DFT results

With r²SCAN, we obtain for Ga-site-doped GaP (F-43m) with 3.9×10²⁰ Sn atoms per cm³ (1.56% of that sublattice) (periodically repeated neutral dopants, lattice constants fixed at the undoped r2SCAN values, no SOC) (remark: not checked against measurements; the sampled k-points may miss some valleys) a Fermi level above the conduction band edge of 0.135 eV.
Calculations on Pmc21 MgZnO2 doped with 2.6×10^21 cm^-3 In on Zn sites (12.5% substitution) (ordered alloy, periodic dopants in charge state q = 0, undoped lattice parameters from r2SCAN, w/o SOC) with r²SCAN (remark: not checked against measurements) yield a Fermi level above the conduction band edge (undoped host with as many electrons in jellium) of 1.576 eV.
Calculations on cubic SrTiO3 (Pm-3m) with W on 6.25% of the Ti sites (1.0×10²¹ cm⁻³) (periodic array of neutral dopants, at the undoped r2SCAN lattice, no spin-orbit coupling) with r²SCAN (remark: not checked against measurements) yield a Fermi level above the conduction band edge (undoped host with as many electrons in rigid bands) of 0.220 eV and a density of states at the Fermi level (undoped host with as many electrons in rigid bands) of 1.6e+22 per eV per cm³.
Calculations on MgZnO2 (Pmc2₁) with 3.12% W on the Mg site, 6.6×10²⁰ W atoms/cm³ (long-range-ordered alloy, q = 0 dopant with periodic images, r2SCAN lattice of the undoped host, site point group m, no SOC) with TASK on r²SCAN geometries (remark: not checked against measurements; another form is close in energy, and other methods may prefer it) yield a Fermi level above the conduction band edge of 0.607 eV.